| formula | symmetry | method | result |
|---|---|---|---|
| Ba3F2Mn2O14V4 | C2/m, #12 | r2SCAN+U | rms displacement at 298 K (F, a) 0.113 Å; rms displacement at 298 K (F, b) 0.101 Å; rms displacement at 298 K (F, c) 0.111 Å |
| GdO6Y3 | C2, #5 | r²SCAN | rms displacement at 298 K (O, a) 0.075 Å; rms displacement at 298 K (O, b) 0.075 Å; rms displacement at 298 K (O, c) 0.075 Å |
| F6InSc | R-3, #148 | r²SCAN | rms displacement at 298 K (Sc, c) 0.085 Å; rms displacement at 298 K (Sc, perpendicular to c) 0.089 Å; rms displacement at 298 K (In, c) 0.084 Å; rms displacement at 298 K (In, perpendicular to c) 0.088 Å; rms displacement at 298 K (F, c) 0.136 Å; rms displacement at 298 K (F, perpendicular to c) 0.130 Å |
| Gd2SnS5 | Pbam | r²SCAN | rms displacement at 298 K (S, a) 0.086 Å; rms displacement at 298 K (S, b) 0.085 Å; rms displacement at 298 K (S, c) 0.082 Å |
| NiO24P6Ti3V2 | R3, #146 | r2SCAN+U | rms displacement at 298 K (P, c) 0.069 Å; rms displacement at 298 K (P, perpendicular to c) 0.060 Å; rms displacement at 298 K (O, c) 0.092 Å; rms displacement at 298 K (O, perpendicular to c) 0.093 Å |
| YAlTe2 | Pm | r2SCAN+rVV10 | rms displacement at 298 K (Y, a) 0.083 Å; rms displacement at 298 K (Y, b) 0.086 Å; rms displacement at 298 K (Y, c) 0.091 Å; rms displacement at 298 K (Al, a) 0.136 Å; rms displacement at 298 K (Al, b) 0.097 Å; rms displacement at 298 K (Al, c) 0.096 Å |
| CoMnWO6 | P-31c | r2SCAN+U | rms displacement at 298 K (Co, c) 0.077 Å; rms displacement at 298 K (Co, perpendicular to c) 0.072 Å; rms displacement at 298 K (Mn, c) 0.068 Å; rms displacement at 298 K (Mn, perpendicular to c) 0.057 Å; rms displacement at 298 K (W, c) 0.070 Å; rms displacement at 298 K (W, perpendicular to c) 0.057 Å |
| sodium phosphate dibasic | P2_1/c, #14 | r²SCAN | rms displacement at 298 K (Na, a) 0.130 Å; rms displacement at 298 K (Na, b) 0.120 Å; rms displacement at 298 K (Na, c) 0.134 Å; rms displacement at 298 K (H, a) 0.156 Å; rms displacement at 298 K (H, b) 0.150 Å; rms displacement at 298 K (H, c) 0.158 Å |
| CuAu2F8 | P21/c | r²SCAN | rms displacement at 298 K (Cu, a) 0.096 Å; rms displacement at 298 K (Cu, b) 0.100 Å; rms displacement at 298 K (Cu, c) 0.124 Å; rms displacement at 298 K (Au, a) 0.105 Å; rms displacement at 298 K (Au, b) 0.100 Å; rms displacement at 298 K (Au, c) 0.117 Å |
| La2MnO6V | P2_1/c, #14 | r2SCAN+U | rms displacement at 298 K (V, a) 0.067 Å; rms displacement at 298 K (V, b) 0.073 Å; rms displacement at 298 K (V, c) 0.066 Å; rms displacement at 298 K (O, a) 0.090 Å; rms displacement at 298 K (O, b) 0.095 Å; rms displacement at 298 K (O, c) 0.092 Å |
| Al2MnTe4 | I-4, #82 | r2SCAN+rVV10 | rms displacement at 298 K (Mn, c) 0.135 Å; rms displacement at 298 K (Mn, perpendicular to c) 0.125 Å; rms displacement at 298 K (Al, c) 0.113 Å; rms displacement at 298 K (Al, perpendicular to c) 0.119 Å; rms displacement at 298 K (Te, c) 0.117 Å; rms displacement at 298 K (Te, perpendicular to c) 0.117 Å |
| Ba5Au2O8 | I4/mmm | r²SCAN | rms displacement at 298 K (Ba, c) 0.108 Å; rms displacement at 298 K (Ba, perpendicular to c) 0.098 Å; rms displacement at 298 K (Au, c) 0.078 Å; rms displacement at 298 K (Au, perpendicular to c) 0.074 Å; rms displacement at 298 K (O, c) 0.103 Å; rms displacement at 298 K (O, perpendicular to c) 0.093 Å |